Simulation summary

Crystal & Space group & System & Functional & Remark & Result \\
\hline
Zr2Ge3 & Pmmn & (001) surface & r2SCAN meta-GGA & - & vacuum work function 5.19 eV \\
Sc3Al & P4/mmm & - & r2SCAN meta-GGA & - & enthalpy of formation -0.23 eV/atom \\
AcAl3Te6 & P4/ncc & - & r2SCAN+rVV10 & - & compression modulus 26 GPa \\
Sr2ZnO3 & Immm & - & GGA-PBEsol & - & compression modulus 102 GPa \\
Y3NiSn2 & Pnma & - & r2SCAN meta-GGA & - & enthalpy of formation -0.77 eV/atom \\
Li2Zn3S4 & P-42m & - & HSE06 hybrid DFT & - & calculated bandgap 3.54 eV \\
TlBa2Ga3Te2Se6 & P2/m & - & r2SCAN meta-GGA & - & density 5.23 g cm⁻³; energy relative to competing phases 54 meV atom⁻¹; cohesive energy of the solid 3.56 eV/atom \\
MgCd4Be3Te8 & P-4 & - & r2SCAN+rVV10 & - & average volume per atom 29.3 Å^3/atom \\
Cu2BeSiSe2S2 & Pc & carriers: holes & HSE06 hybrid DFT & - & HSE06 hole effective mass along the lightest direction 0.32 m₀; largest principal hole effective mass (HSE06) 1.53 m₀; assured m*_DOS,h (HSE06) 0.83 m₀; valence-band Nv*K* at the HSE06 level 1.4; assured hole Fermi surface complexity factor (HSE06) 1.4; min[E_VB1(k) − E_VB2(k)] for the top two valence bands near the VBM (HSE06) 0.15 eV \\
MgGeP2 & I-42d & (110) surface & r2SCAN meta-GGA & - & surface energy per unit area 0.82 J/m2 \\
δ′-Ti2N & - & dilute limit of Mo doping & r2SCAN meta-GGA & - & solution energy of Mo on the Ti site 1.16 eV; E_sol(Mo_Ti) at the solubility limit 1.26 eV; relaxation volume of Mo on the Ti site -0.8 Å^3 \\
YCu4Al8 & I4/mmm & - & r2SCAN meta-GGA & - & enthalpy of formation -0.34 eV/atom \\
Hf4Ta2TlPbB8 (001) & Imm2 & - & r2SCAN meta-GGA & - & surface energy per unit area 0.51 J/m2 \\
Cu3Mg8SbO12 & P-31m & - & HSEsol & - & enthalpy of formation -2.22 eV/atom \\
ThRh2As & Pnma & - & r2SCAN meta-GGA & - & magnetic moment per atom 0.00 μB per atom \\
CuAu-ordered InGaP2 & - & - & r2SCAN+rVV10 & - & shear modulus of elasticity 43 GPa; Young's modulus of elasticity 110 GPa \\
Sc2Hf10Ga4C7Br & R-3m & - & r2SCAN meta-GGA & - & density 10.22 g cm⁻³; energy relative to competing phases 43 meV atom⁻¹; cohesive energy of the solid 6.68 eV/atom; Fermi-level density of states 0.24 per eV per atom \\
La11AgAl6B60 & P4/mmm & - & r2SCAN meta-GGA & - & density 4.64 g cm⁻³; energy relative to competing phases 15 meV atom⁻¹; cohesive energy of the solid 6.21 eV/atom; Fermi-level density of states 0.13 per eV per atom \\
In3Te4 & R-3m & - & r2SCAN+rVV10 & - & compression modulus 34 GPa \\
Cu2ZnSnS4 & I-4 & (123) surface & r2SCAN meta-GGA & may be polar & surface energy per unit area 0.55 J/m2 \\
ThMo6Se8 & R-3 & - & r2SCAN+rVV10 & - & average volume per atom 20.5 Å^3/atom \\
Ac3MgIr & Imm2 & - & r2SCAN+rVV10 & - & elongation of the equilibrium crystal habit 1.02; flatness of the equilibrium crystal shape 1; area fraction of the dominant facet family in the Wulff shape 20 %; Wulff-shape surface energy Σγ_hkl A_hkl/ΣA_hkl 0.86 J/m2; nanoparticle formation energy (size 5 nm) -0.169 eV/atom; particle sphericity from the Wulff construction 0.97 \\
ThMn7Pt23Au & Amm2 & - & r2SCAN meta-GGA & - & magnetic moment per atom 1.02 μB per atom \\
GdCuHg2Cd12S16 & I-42m & - & r2SCAN+rVV10 & - & calculated bandgap 0.55 eV \\